Task: estimate the PBEsol result for HfAgZn (P-62m, #189).
Answer: volume 17 Å³/atom

Task: estimate the r2SCAN+D3(BJ)-ATM result for Sr₅S₄Se (C2/m, #12).
Answer: volume 28 Å³/atom